Calculated properties

## Dy2Ge2O7 (space group #12)
HSE results
remark: without LO-TO splitting
highest phonon wavenumber at q = 0 (without LO–TO splitting): 973 cm^-1

## DyAlO3 (space group #62)
r²SCAN+rVV10 results
remark: without LO-TO splitting
highest phonon wavenumber at q = 0 (without LO–TO splitting): 750 cm^-1

## CaMgF4 (space group #15)
r²SCAN results
remark: without LO-TO splitting
highest phonon wavenumber at q = 0 (without LO–TO splitting): 499 cm^-1

## K2MoO4 (space group #12)
HSE results
remark: without LO-TO splitting
highest phonon wavenumber at q = 0 (without LO–TO splitting): 937 cm^-1

## MnUO4 (space group Imma)
r²SCAN+U results
remark: without LO-TO splitting
highest phonon wavenumber at q = 0 (without LO–TO splitting): 704 cm^-1

## SbAsTe3 (space group #12)
r²SCAN+rVV10 results
remark: without LO-TO splitting
highest phonon wavenumber at q = 0 (without LO–TO splitting): 193 cm^-1

## Sm3AuO6 (space group P-1)
r²SCANh results
remark: without LO-TO splitting
highest phonon wavenumber at q = 0 (without LO–TO splitting): 655 cm^-1

## Na3Sr2SbO6 (space group #70)
PBE0 results
remark: without LO-TO splitting
highest phonon wavenumber at q = 0 (without LO–TO splitting): 587 cm^-1

## Na2Zr(OH)6 (space group R-3)
r²SCAN+rVV10 results
remark: without LO-TO splitting
highest phonon wavenumber at q = 0 (without LO–TO splitting): 3773 cm^-1

## CaCu3Sn4O12 (space group #204)
r²SCAN+U results
remark: without LO-TO splitting
highest phonon wavenumber at q = 0 (without LO–TO splitting): 696 cm^-1

## FeVSbO6 (space group #102)
r²SCAN results
remark: without LO-TO splitting
highest phonon wavenumber at q = 0 (without LO–TO splitting): 778 cm^-1

## Ba4Nb2WO12 (space group #160)
r²SCANh results
remark: without LO-TO splitting
highest phonon wavenumber at q = 0 (without LO–TO splitting): 891 cm^-1